crystal; space group; case; functional; result
AgNa2PaSe4; P2/m; -; r2SCAN+rVV10; selenium 4p band centre (filled states only, valence band top at zero) -2.60 eV
BaCs2F8Np; I-4m2; -; r2SCAN shifted to the HSE06 gap; "direct absorption onset at α = 1 μm⁻¹ 6.65 eV; calculated absorption threshold measured from the band-gap energy 2.50 eV; direct absorption onset at α = 10 μm⁻¹ 7.04 eV; direct-transition absorption coefficient α(589 nm) 0.00 per μm; η_max of an ideal 0.5 μm thick solar cell (direct transitions only) 0.0 %"
Ge3Ru2Sc3; Cmcm; 99Ru Mössbauer spectrum; r²SCAN; "Ru isomer shift relative to Ru metal -0.34 mm/s; Ru quadrupole coupling constant -0.39 mm/s; Vzz(Ru) -5.04 ×10²¹ V/m²; ηQ(Ru) 0.67"
Cu4InPd7; P-1; -; r²SCAN; "⟨V_Bader⟩(Pd) 15.8 Å3; ⟨V_Bader⟩(Cu) 11.7 Å3; ⟨V_Bader⟩(In) 14.0 Å3"